DFT results

formula; space group; case; functional; remark; surface energy σ [J m⁻²]
Ga5Co2Mn(11-23); R-3m; -; r²SCAN; -; 1.19
Bi2Sc2YTe(20-21); P63/mmc; -; r²SCAN; -; 0.77
Cd3Se2S(010); Cc; -; r²SCAN+rVV10; -; 0.52
MnSb2; Pa-3; (302) surface; r²SCAN; -; 0.68
LiCuP2N4; I-4; (213) surface; r²SCAN; may be polar; 2.02
ZrMgCu2S4(100); I-4; -; r²SCAN; -; 0.69
CoO2H(012); Pmn21; spin-unpolarized; r²SCAN+rVV10; may be polar; 2.07
Sn2Ge(211); C2/m; -; r²SCAN; -; 0.84
AsTeCl; R3m; (11-20) surface; r²SCAN+rVV10; perhaps lowered by a distortion; 0.40
PH4Br(100); P4/nmm; -; r²SCAN+rVV10; -; 0.24
Ni2CuCa3N3(011); Cccm; -; GGA-PBEsol; -; 1.43
CdSrI4(110); Cmcm; -; r²SCAN+rVV10; -; 0.15
cubic Laves phase Co2Y(311); Fd-3m; -; r²SCAN; -; 1.48
Rh3La2Ge(20-25); R-3m; -; GGA-PBEsol; -; 1.36
CaF2-type FeSi2(111); -; -; r²SCAN; -; 1.48
Fe3Co4; I4/mmm; (110) surface; r²SCAN; -; 2.69
CuPN2(112); I-42d; -; r²SCAN; may be polar; 1.63
Ti3BO; Pnma; (121) surface; GGA-PBEsol; -; 2.65
FeCo5Ga6; Immm; (112) surface; r²SCAN; -; 1.74
CdSrCs2I6(11-21); P-3m1; -; r²SCAN+rVV10; -; 0.21
orthorhombic NiGe(001); Pnma; spin-unpolarized; r²SCAN; -; 1.46
V6WO12; R-3; (11-20) surface; r²SCAN; -; 1.07
Ca5Sb3; P63/mcm; (0001) surface; r²SCAN+rVV10; -; 0.64
AlFe6Ge(001); P4/mmm; -; r²SCAN; -; 2.06
Sc2ZnCdBa3As2O5(105); I-4m2; -; r²SCAN; may be polar; 0.91
Tl2Sc3Pm3C2(11-20); R-3m; -; r²SCAN; -; 1.30
Ti2NaKTe4(01-12); P-3m1; -; r²SCAN; -; 0.27
AlSI(010); Pca21; -; r²SCAN+rVV10; -; 0.10
BiHg3Se4I; P63mc; (11-20) surface; r²SCAN; -; 0.30
Mn4SnTe2; I4/mmm; (101) surface; r²SCAN+rVV10; may be polar; 0.82
PbGe2O6(102); P21212; -; r²SCAN; -; 1.18
Ga2PtPd3Sc2(011); Pmc21; -; r²SCAN; -; 1.39